At the RPBE//rev-vdW-DF2 level, SiF(CH3)2 adsorbed on Ir(111) (remark: the same calculation in rev-vdW-DF2 missed its lab check) shows a formation energy (against CH4(g), SiH4(g), HF(g) and H2(g)) of -1.04 eV.
At the r2SCAN+rVV10//rev-vdW-DF2 level, CH adsorbed on Si-terminated t-WSi$_{2}$(112) (remark: the same calculation in rev-vdW-DF2 missed its lab check; the surface itself rearranges) shows a formation energy (against CH4(g) and H2(g)) of 0.81 eV.
According to r2SCAN+rVV10, a free-standing (010) film of 6 cation layers cut from monoclinic (P21/c) ZrO2 (with 2 × (O replaced by 2 F) on each face per 27 Å² cell) (remark: not checked against measurements) has a mean bond length of F bound to 1 cation (at the surface) of 1.89 Å, a mean Bader charge of F bound to 1 cation (at the surface) of -0.66 e, a mean bond length of F bound to 2 cations (at the surface) of 2.11 Å, a mean Bader charge of F bound to 2 cations (at the surface) of -0.74 e, a mean bond length of O bound to 3 cations (at the surface) of 2.10 Å and a mean Bader charge of O bound to 3 cations (at the surface) of -1.31 e.
At the r2SCAN+rVV10 level, the band of the bend of NH bonded to three Al (the higher in wavenumber of 2 such; one mode per cell) at the reacting site before the step N-H* + Hf(NEtMe)4 → N-Hf(NEtMe)3* + HNEtMe on AlN(10-10), with one NH2 on each top Al and one H on each top N (0.9 nm² cell) (remark: not checked against measurements) shows an infrared intensity (per cell, field normal to the surface) of 0.1 km/mol.
According to PBEsol, one antimony atom adsorbed on the bare (001) face of β-phase Mo$_{2}$N (unreacted with the surface) (remark: the same calculation in r2SCAN+rVV10 missed its lab check) has a binding energy against the free atom (positive if bound) of 4.93 eV.
At the B2GP-PLYP-D3(BJ)//ωB97X-D3(BJ) level, the gas-phase dissociative ionization e⁻ + MoCl5(NHtBu) → MoCl5 + NHtBu⁺ (rearranged) + 2 e⁻ (remark: not checked against measurements; the neutral has a lower form) shows a thermochemical threshold energy at 0 K of 6.84 eV.
At the HSE06 on r2SCAN geometries level, a Ga atom (bonded to 5 O; to 4 O without the defect; 3.49 Å from the defect) at interstitial H (charge -1; as H on metal; nearest metals Zn at 1.6 Å, In at 1.8 Å, In at 3.2 Å, In at 3.4 Å and Ga at 3.5 Å) in amorphous oxide with a metal composition of In:Ga:Zn = 2:1:1 (remark: such values missed their lab check; a learned potential made the glass; usually not the lowest form at this charge; includes a lasting rearrangement of the glass) shows a quadrupole coupling C_Q of ⁷¹Ga of 16.1 MHz.
At the r2SCAN level, a Ga atom (bonded to 5 O; 3.73 Å from the defect) at an O vacancy (charge 0; the missing O was bonded to 1 Ga and 3 Zn; nearest metals Zn at 1.7 Å, Ga at 1.8 Å, Zn at 2.2 Å, Zn at 3.3 Å and Zn at 3.5 Å) in low-density amorphous InGaZnO$_{4}$ (5.53 g/cm³) (remark: such values missed their lab check; a learned potential made the glass) shows a quadrupole coupling C_Q of ⁷¹Ga of -10.6 MHz and a field-gradient asymmetry η of 0.49.
At the LDA on r2SCAN+rVV10 geometries level, a vacuum-separated HfO$_{2}$ (011) slab containing 8 cation layers and constructed from the monoclinic structure (space group P21/c) (with 3 HCl taken up on each face per 37 Å² cell) (remark: not checked against measurements; some molecules are loosely bound and turn easily; sensitive to the arrangement of H) shows a magnitude of the difference between its faces' vacuum levels of 0.00 eV.
At the transition-state theory on optB88-vdW//r2SCAN+rVV10 level, tetrakis(dimethylamido)hafnium adsorbed on a full inhibitor layer of N,N-dimethylaniline (bound by PhNMe2 → C8H10N* + ½ H2; 2.0 per nm²), less one molecule per cell, on bare tungsten(110) (1.48 nm² cell, gas at 10 Pa) (remark: not checked against measurements; with estimated vibrations) shows a log10 of the equilibrium fractional coverage by the intact molecule, ignoring reactions (250 °C) of -10.0.
According to detailed balance with unit sticking on optB88-vdW//rev-vdW-DF2, C$_{2}$H$_{4}$ adsorbed on the Si-terminated TiSi(210) surface (b < c < a) (remark: the same calculation in rev-vdW-DF2 missed its lab check on binding energies) has a log10 of the desorption rate constant in s⁻¹ (200 °C) of 9.2, a log10 of the desorption rate constant in s⁻¹ (300 °C) of 10.5 and a log10 of the desorption rate constant in s⁻¹ (400 °C) of 11.4.
According to HSE06 ΔSCF on r2SCAN+rVV10 geometries, a C atom (bonded to 3 H and Ga; one of 3 alike) of intact adsorbed GaMe3 on OH-terminated α-cristobalite SiO$_{2}$(101) bearing 4.9 single Si–OH groups per square nanometer (coverage 0.61 per nm²) (remark: its lab check passed, but had no case like this) has a core-level C 1s binding energy (from the vacuum level of the adsorbate-free surface, calibrated to one measured line) of 288.82 eV.
At the r2SCAN+rVV10 level, the reaction Ga (adatom) + As (top layer) → Ga (top layer) + As (adatom) (incorporation of an adatom) on clean Si(001)-2×1, with its top layer of As (2.36 nm² cell) shows a mean length of the Ga atom's bonds to the host (as an adatom) of 2.69 Å and a mean length of the Ga atom's bonds to the host (in the top layer) of 2.54 Å.
According to ωB97X-D3(BJ), the Si(OH)(OSiH$_{3}$)$_{3}$···CH$_{3}$OC(CH$_{3}$)O product complex formed from CH$_{3}$C(O)OH and Si(OCH$_{3}$)(OSiH$_{3}$)$_{3}$ in the gas phase (singlet; second reactant: a molecular model of a methoxy group; surface modeled: silica) has an entropy at 298 K and 1 bar relative to the separated reactants of -192.4 J/(mol K) and a total Hirshfeld charge on the first reactant's atoms of 0.13 e.
According to DD-PBE0 on HSE06 geometries, nitrogen-site antimony in beta-Si$_{3}$N$_{4}$ (charge +1, spin 1/2, on the N site with 3 Si at a mean 1.74 Å, about Cs symmetry, nucleus: Si with 4 N at 1.70 to 1.84 Å, 4.99 Å from the atom with the most spin) (remark: this charge is never the stable one) has a net spin on the atom (in its Voronoi cell) of 0.005 electrons.
At the ωB97M-V//ωB97X-D3(BJ) level, the gas-phase dissociation Cu(dmap)⁺ → Cu + dmap⁺ (rearranged) (dmap: 1-dimethylamino-2-propoxo) (remark: not checked against measurements) shows a dissociation energy at 0 K of 0.84 eV.